| formula | case | functional | remark | result |
|---|---|---|---|---|
| gas-phase dissociative ionization e⁻ + CuCl(PMe3) → CuCl⁺ + PMe3 + 2 e⁻ | - | r²SCAN-D4//ωB97X-D3(BJ) | not checked against measurements | thermochemical threshold E_th(0 K) 12.44 eV |
| V_O defect in the interface region of a-HfO2 on a-SiO2 | z = 3.1 Å into a-SiO2 (z = 0 at interface 1), bonding neighbors: 2 Si | HSE06 | one site in one model | total spin magnetization in charge state 0 0.00 Bohr magnetons; d_min(Si–Si) across the vacancy, q = 0 2.58 Å |